Simulation summary

Crystal & System & Theory & Remark & Result \\
\hline
sublimation 1/2 Bi2(Et)4(s) → BiC4H10(g) & crystalline molecular solid, P21/c symmetry, primitive-cell Z = 2 & PBE0-D4//rev-vdW-DF2 & the same calculation in rev-vdW-DF2 missed its lab check on differences between like compounds & sublimation energy at 0 K without ZPE 135.5 kJ/mol; latent heat of sublimation at 298 K 130.8 kJ/mol \\
solid Al2Cu2(OiPr)10 & ordered model of a disordered molecular solid, P21/c symmetry, primitive-cell Z = 2 & rev-vdW-DF2 & this method missed its lab check on differences between like compounds; this functional's sublimation energies depend on the pseudopotentials & sublimation energy at 0 K without ZPE 196.4 kJ/mol; molar enthalpy of sublimation at T = 298 K, taken as the electronic sublimation energy minus 2RT 191.5 kJ/mol; E(unrelaxed isolated molecule) − E(crystal per molecule) 213.8 kJ/mol; molecular relaxation energy (gas-phase minimum minus isolated molecule at its crystal geometry) -17.4 kJ/mol \\
solid Cr(C4H7)(C5H5)(CO)2 (C4H7 has SMILES C=C([CH2-])C) & molecular crystal, space group P21/c, 4 formula units per primitive cell & r2SCAN-D4//rev-vdW-DF2 & the same calculation in rev-vdW-DF2 missed its lab check on differences between like compounds & sublimation energy at 0 K without ZPE 94.1 kJ/mol; latent heat of sublimation at 298 K 87.9 kJ/mol; D4 dispersion correction to the static sublimation energy 51.2 kJ/mol \\
solid molybdenum hexafluoroacetylacetonate, Mo(hfac)3 & crystalline molecular solid, P-3 symmetry, primitive-cell Z = 6 & r2SCAN-D4//rev-vdW-DF2 & the same calculation in rev-vdW-DF2 missed its lab check on differences between like compounds & sublimation energy at 0 K without ZPE 127.2 kJ/mol; molar enthalpy of sublimation at T = 298 K, taken as the electronic sublimation energy minus 2RT 122.2 kJ/mol; D4 dispersion correction to the static sublimation energy 79.4 kJ/mol \\